Calculated properties

crystal; space group; functional; calculated band-gap energy [eV]
Br2Cl4HOs; C2/m, no. 12; HSE06+D3; 1.88